First-principles data

Sn3S2I2 (C2/m, No. 12) | r²SCAN+rVV10 | nearest neighbours (Sn–S) 2.68 Å | nearest neighbours (Sn–I) 3.12 Å
SrLa2SnN4 (Cmcm, No. 63) | r²SCAN | hole mass (along a) 1.3 m_e | hole mass (along b) 3.3 m_e | hole mass (along c) 5.0 m_e